Simulation summary

cubic Y₂O₃, defect pair of Hf at the Y position and Si at the Y position, charge 0, on the Y site with 6 O at 2.25 to 2.33 Å, atom: Si with 3 O at 1.70 to 1.71 Å and 3 Y at 2.91 to 3.02 Å, part of the defect by HSE06 ΔSCF on r2SCAN geometries (remark: such values missed their lab check; the frozen core may make Si's shifts 10 to 20% too large) => Si 2p core-level binding energy shift relative to substitutional Si on the Y site in charge state +1 -1.67 eV
fluorine incorporated in place of oxygen in an amorphous oxide of In, Ga and Zn in the atomic ratio 3:1:1, at an O site originally bonded to Ga at 1.85 Å, Ga at 1.95 Å, In at 2.16 Å by HISS (remark: a learned potential made the glass; not checked against measurements; one site in one model) => Fermi level, counted upwards from the conduction band minimum, at which the ion takes two electrons and parts into a neutral O vacancy and a distant ion (charge +1) 1.04 eV
HCOOH adsorbed on Ru(0001) precovered with 0.6 cymene per nm², 1.59 nm² cell, cymene: p-cymene by RPBE//rev-vdW-DF2 (remark: the same calculation in rev-vdW-DF2 missed its lab check on clean surfaces; the clean surface's cell may differ in width) => coverage-induced change in adsorption energy from the clean surface (positive if weaker) 0.12 eV
alpha-Ge, defect pair of substitutional C and an interstitial H atom, at the measured lattice, charge 0, C3v symmetry by RPBE => defect bond length d_H-C from a single-k-point calculation in the 64-site supercell 1.117 Å
Mo3Si in Pm-3n, interstitial Cu by optB86b-vdW on r2SCAN geometries (remark: not checked against measurements) => dissolution energy of Cu, referenced to bulk Cu 5.80 eV
a-SiO₂/a-InGaZnO₄ stack (model 2), Zn atom (bonded to 4 O at 1.84 to 2.13 Å; 5.4 Å from the defect's centre; 1.7 Å into the amorphous InGaZnO4 from the interface) at an O vacancy with added H (charge +3; 0.3 Å into the amorphous InGaZnO4 from the interface) in a stack by HSE06 ΔSCF (remark: atoms' shifts narrowly missed their lab check; one small model of the interface; includes a wider rearrangement of the stack; atoms move off their sites; the passivant doesn't stay bonded at the defect) => ΔEB(Zn 2p) relative to the same atom in the defect-free system 0.82 eV
bare monoclinic HfO₂(-111), reaction SiH4 → SiH3* + H* (dissociative adsorption), 1.31 nm² cell by rev-vdW-DF2//r2SCAN+rVV10 (remark: r2SCAN+rVV10 missed its lab check on barriers; a higher saddle may lie on the way) => intrinsic activation energy (adsorbed state to transition state) 0.18 eV, transition state energy ETS referenced to the non-interacting reactants -0.38 eV, activation barrier for the reverse reaction 0.19 eV, overall reaction barrier, taken as the largest uphill energy difference from any earlier to any later state 0.18 eV
amorphous InGaZnO4 with 6.9 OH per nm², O atom (in C4H13N2OSn; bonded to H and Sn; donating an H bond to O) of the adsorbed product of the step O-Sn(NMe2)3* + H2O → O-Sn(NMe2)2(OH)* + HNMe2 (earlier: Sn(NMe2)4 binds at O-H and loses NMe2 as HNMe2), coverage 0.86 per nm² by r2SCAN on r2SCAN+rVV10 geometries (remark: one small patch, and a learned potential made the glass; the surface is metastable, as it has a lower form; the product may have lower forms) => initial-state Bader charge of O (no core hole) -1.27 e, Bader charge on O in the core-hole state, including the charge of the hole -0.79 e, Bader electrons gained by the adsorbate upon core-hole creation (overestimates the charge transfer) 0.19
elementary step Co(CH₂CHCH₂)(CO)₃* → Co(CH₂CHCH₂)(CO)₂* + CO* on CoSi(100) (Co/Si termination) precovered with 5.1 I per nm², 1.56 nm² cell by harmonic transition-state theory on optB88-vdW//rev-vdW-DF2 (remark: the same calculation in rev-vdW-DF2 missed its lab check on clean surfaces' barriers; may be too fast, as any rise to the separated fragments isn't counted) => base-10 logarithm of the forward reaction rate constant in s⁻¹ at 200 °C -7.8, base-10 logarithm of the forward reaction rate constant in s⁻¹ at 300 °C -4.6, base-10 logarithm of the forward reaction rate constant in s⁻¹ at 400 °C -2.4, log10 of the reactive sticking probability at 300 °C, assuming no blocking by the layer -17.5
amorphous indium-gallium oxide (1:2 In:Ga), O atom (bonded to 3 Ga; 2.39 Å from the defect) at interstitial H (charge -1; as H on metal; nearest metals Ga at 1.6 Å, Ga at 2.2 Å, Ga at 2.6 Å, In at 2.8 Å and Ga at 3.1 Å) by DFT-r2SCAN (remark: not checked against measurements; a learned potential made the glass; usually not the lowest form at this charge; without the cell's charged background, about 0.2 eV higher per unit of positive charge; with the core hole its sign may differ) => initial-state chemical shift of the O 1s binding energy from its mean in the defect-free film -0.62 eV, initial-state O 1s core-level binding energy shift relative to the same atom in the defect-free structure -0.04 eV
tetragonal HfSiO₄ in I4₁/amd, No. 141, defect pair of La at the Hf position and the O vacancy, charge -2, spin 1/2, about Cs symmetry, nucleus: La with 7 O at 2.32 to 2.62 Å, part of the defect, 3.41 Å from the atom with the most spin by r2SCAN on HSE06 geometries (remark: hardly checked against measurements for such a metal; the isotropic part lacks core polarization) => ¹³⁹La Fermi contact hyperfine coupling -4.25 MHz, axial component T of the ¹³⁹La A-tensor (A∥ = a_iso + 2T) -11.0 MHz
α-quartz SiO₂(0001), initially bare and closed by siloxane bridges, with 3.5 HCl per nm² added, recoil ejection of OH from the surface, kick along the outward normal to the group OH as a whole, which has 1 O-Si bond to the surface and whose O lies 0.72 Å below the highest atom, 1.44 nm² cell at 0 K by DFT-r2SCAN => length of the O-Si bond anchoring it to the surface prior to recoil 1.61 Å, length of the group's internal O-H bond before the kick 0.96 Å, sum of Bader charges over the group's atoms prior to recoil -0.78 e, q_Bader of the kicked O (before the kick) -1.45 e, mean Bader charge ⟨q_Si⟩ of its bonding partners before the recoil 3.23 e